Formula & Case & Functional & Result \\
\hline
substitutional Ti at a site 2.4 Å below the Al(111) surface & - & rev-vdW-DF2 & Δz of Ti from the topmost clean-surface atoms (positive outward) -2.39 Å; shift of Ti from its lattice site 0.01 Å; nearest Ti–Al separation 2.83 Å; Ti Bader charge 0.80 e; largest atomic displacement in the host lattice 0.10 Å \\
isolated system of one neutral hydrogen atom and one neutral zirconium atom & putative electronic ground state & scalar-relativistic r2SCAN & highest occupied molecular orbital (HOMO) energy at r = 0.6 Å -3.66 eV; highest occupied molecular orbital (HOMO) energy at r = 0.7 Å -3.40 eV; highest occupied molecular orbital (HOMO) energy at r = 0.8 Å -4.22 eV; highest occupied molecular orbital (HOMO) energy at r = 0.9 Å -4.06 eV; highest occupied molecular orbital (HOMO) energy at r = 1 Å -3.91 eV; highest occupied molecular orbital (HOMO) energy at r = 1.1 Å -3.79 eV \\